3C-SiC in F-43m, Y on C's site, charge +3, Y relaxed off the site; r²SCAN + T-matrix (remark: not checked against measurements; the defect's scattering is probably a little low; a weak resonance can come from the cell's size); ν_res for phonon scattering 2.8 THz